Computed values

We ran r2SCAN+rVV10 on Rb3As [#194] and found that its pressure shift rate of the highest-frequency vibrational mode is 13.9 cm-1/GPa, its Grüneisen parameter of the highest-frequency mode is 1.70, its lowest Grüneisen parameter among modes from 50 cm-1 upward is 0.9 and its elastic bulk modulus is 13 GPa.
We ran DFT (r2SCAN) on Bi2CaO5 [#63] (remark: In frozen waves, with the same functional and other k-points, the mode nearest to the one at 1i cm⁻¹ lies at 33, so that frequency is doubtful) and found that its pressure shift rate of the highest-frequency vibrational mode is 7.8 cm-1/GPa, its Grüneisen parameter of the highest-frequency mode is 1.42, its lowest Grüneisen parameter among modes from 50 cm-1 upward is -1.9 and its elastic bulk modulus is 104 GPa.
When SnMgBi2O6 [#146] is calculated with DFT (r2SCAN), the pressure shift rate of the highest-frequency vibrational mode is 6.4 cm-1/GPa, the Grüneisen parameter of the highest-frequency mode is 0.87, the lowest Grüneisen parameter among modes from 50 cm-1 upward is -0.51 and the elastic bulk modulus is 89 GPa.
When Cu2Nb8O21 [C2/m] is calculated with DFT (r2SCAN), the pressure shift rate of the highest-frequency vibrational mode is 4.0 cm-1/GPa, the Grüneisen parameter of the highest-frequency mode is 1.00, the lowest Grüneisen parameter among modes from 50 cm-1 upward is -3.7 and the elastic bulk modulus is 225 GPa.
When LaMgSn2 [I-42m] is calculated with DFT (r2SCAN), the pressure shift rate of the highest-frequency vibrational mode is 6.9 cm-1/GPa, the Grüneisen parameter of the highest-frequency mode is 1.91, the lowest Grüneisen parameter among modes from 50 cm-1 upward is 0.4 and the elastic bulk modulus is 57 GPa.
We ran DFT (r2SCAN) on gamma-SnF2 [P41212] and found that its pressure shift rate of the highest-frequency vibrational mode is -4.5 cm-1/GPa, its Grüneisen parameter of the highest-frequency mode is -0.15, its lowest Grüneisen parameter among modes from 50 cm-1 upward is -1.1 and its elastic bulk modulus is 15 GPa. Experimentally, SnF2 (monoclinic, C2/c) has a bulk modulus of 17.19 GPa (single crystal, 293 K, adiabatic, Hill average of single-crystal constants, ultrasonic pulse).
When Rb2SiAs2 [#72] is calculated with r2SCAN+rVV10, the pressure shift rate of the highest-frequency vibrational mode is 9.1 cm-1/GPa, the Grüneisen parameter of the highest-frequency mode is 0.50, the lowest Grüneisen parameter among modes from 50 cm-1 upward is 0.2 and the elastic bulk modulus is 23 GPa.
We ran r2SCAN+rVV10 on ottemannite Sn2S3 and found that its pressure shift rate of the highest-frequency vibrational mode is 5.5 cm-1/GPa, its Grüneisen parameter of the highest-frequency mode is 0.46, its lowest Grüneisen parameter among modes from 50 cm-1 upward is -0.69 and its elastic bulk modulus is 27 GPa.
We ran DFT (r2SCAN) on SnBeP2 [#122] and found that its pressure shift rate of the highest-frequency vibrational mode is 13.2 cm-1/GPa, its Grüneisen parameter of the highest-frequency mode is 1.84, its lowest Grüneisen parameter among modes from 50 cm-1 upward is -0.4 and its elastic bulk modulus is 79 GPa.
We ran DFT (r2SCAN) on FeLaSi2 [#63] (remark: In frozen waves, with the same functional and other k-points, the mode nearest to the one at 158 cm⁻¹ lies at 147, so that frequency is doubtful) and found that its pressure shift rate of the highest-frequency vibrational mode is 6.6 cm-1/GPa, its Grüneisen parameter of the highest-frequency mode is 1.65, its lowest Grüneisen parameter among modes from 50 cm-1 upward is 1.26 and its elastic bulk modulus is 96 GPa.
We ran DFT (r2SCAN) on Ga5Co4Mn [#123] and found that its pressure shift rate of the highest-frequency vibrational mode is 2.7 cm-1/GPa, its Grüneisen parameter of the highest-frequency mode is 1.61, its lowest Grüneisen parameter among modes from 50 cm-1 upward is 1.6 and its elastic bulk modulus is 153 GPa.
When Lu4Zr3O12 [P-1] is calculated with DFT (r2SCAN), the pressure shift rate of the highest-frequency vibrational mode is 4.0 cm-1/GPa, the Grüneisen parameter of the highest-frequency mode is 0.97, the lowest Grüneisen parameter among modes from 50 cm-1 upward is -0.6 and the elastic bulk modulus is 174 GPa.
We ran DFT (r2SCAN) on InPtSr [#62] and found that its pressure shift rate of the highest-frequency vibrational mode is 3.7 cm-1/GPa, its Grüneisen parameter of the highest-frequency mode is 1.70, its lowest Grüneisen parameter among modes from 50 cm-1 upward is 1.1 and its elastic bulk modulus is 70 GPa.
When Ni2TbGe2 [#139] is calculated with DFT (r2SCAN), the pressure shift rate of the highest-frequency vibrational mode is 3.4 cm-1/GPa, the Grüneisen parameter of the highest-frequency mode is 1.72, the lowest Grüneisen parameter among modes from 50 cm-1 upward is 1.58 and the elastic bulk modulus is 130 GPa.
We ran r2SCAN+rVV10 on GaCd2AgTe4 [#121] and found that its pressure shift rate of the highest-frequency vibrational mode is 6.7 cm-1/GPa, its Grüneisen parameter of the highest-frequency mode is 1.53, its lowest Grüneisen parameter among modes from 50 cm-1 upward is -0.8 and its elastic bulk modulus is 46 GPa.
When Cu2BaS2 [#139] is calculated with DFT (r2SCAN), the pressure shift rate of the highest-frequency vibrational mode is 5.5 cm-1/GPa, the Grüneisen parameter of the highest-frequency mode is 1.35, the lowest Grüneisen parameter among modes from 50 cm-1 upward is 1.35 and the elastic bulk modulus is 73 GPa.
When NbSb2 [C2/m] is calculated with DFT (r2SCAN), the pressure shift rate of the highest-frequency vibrational mode is 4.1 cm-1/GPa, the Grüneisen parameter of the highest-frequency mode is 1.69, the lowest Grüneisen parameter among modes from 50 cm-1 upward is 0.8 and the elastic bulk modulus is 102 GPa.
When Cu15Si4 [#220] is calculated with DFT (r2SCAN), the pressure shift rate of the highest-frequency vibrational mode is 3.5 cm-1/GPa, the Grüneisen parameter of the highest-frequency mode is 1.76, the lowest Grüneisen parameter among modes from 50 cm-1 upward is 1.76 and the elastic bulk modulus is 163 GPa.
When CaMgP2O7 [P-1] is calculated with DFT (r2SCAN), the pressure shift rate of the highest-frequency vibrational mode is 6.8 cm-1/GPa, the Grüneisen parameter of the highest-frequency mode is 0.41 and the elastic bulk modulus is 72 GPa.
When Ni2MgLa2 [#127] is calculated with DFT (r2SCAN), the pressure shift rate of the highest-frequency vibrational mode is 3.5 cm-1/GPa, the Grüneisen parameter of the highest-frequency mode is 0.93, the lowest Grüneisen parameter among modes from 50 cm-1 upward is 0.7 and the elastic bulk modulus is 56 GPa.
When CuMnInSe3 [Cm] is calculated with r2SCAN+rVV10, the pressure shift rate of the highest-frequency vibrational mode is 6.3 cm-1/GPa, the Grüneisen parameter of the highest-frequency mode is 1.63, the lowest Grüneisen parameter among modes from 50 cm-1 upward is -1.9 and the elastic bulk modulus is 61 GPa.
When MgHg2 [I4/mmm] is calculated with DFT (r2SCAN), the pressure shift rate of the highest-frequency vibrational mode is 6.0 cm-1/GPa, the Grüneisen parameter of the highest-frequency mode is 1.40, the lowest Grüneisen parameter among modes from 50 cm-1 upward is 1.4 and the elastic bulk modulus is 48 GPa.
When beta-CaB4O7 is calculated with DFT (r2SCAN), the pressure shift rate of the highest-frequency vibrational mode is 4.0 cm-1/GPa, the Grüneisen parameter of the highest-frequency mode is 0.42, the lowest Grüneisen parameter among modes from 50 cm-1 upward is 0.35 and the elastic bulk modulus is 144 GPa.
When NbPt3 [Pmmn] is calculated with DFT (r2SCAN), the pressure shift rate of the highest-frequency vibrational mode is 2.2 cm-1/GPa, the Grüneisen parameter of the highest-frequency mode is 3.11, the lowest Grüneisen parameter among modes from 50 cm-1 upward is 2.2 and the elastic bulk modulus is 270 GPa.